At the DFT-PBEsol level, Ba2H2BrCl3 in Pm (remark: doubtful) shows an average electron effective mass of 0.61 m0.
According to hybrid DFT (HSE06), ScGaF6 in Fm-3m has an average electron effective mass of 0.62 m0.
At the hybrid DFT (HSE06) level, SrNiSeO6 in P312 shows an average electron effective mass of 2.23 m0.
According to SOGGA, SnZrCl6 in R-3 has an average electron effective mass of 0.62 m0.
At the MN15-L level, Ag2CdZrS4 in I-42m shows an average electron effective mass of 0.90 m0.
According to vdW-DF-cx, CaCdO2 in R-3m has an average electron effective mass of 0.28 m0.
At the hybrid DFT (HSE06) level, CaBi2SnO6 in R3 shows an average electron effective mass of 0.83 m0.
At the rVV10 level, Sn2STeSe2 in Cm shows an average electron effective mass of 0.41 m0.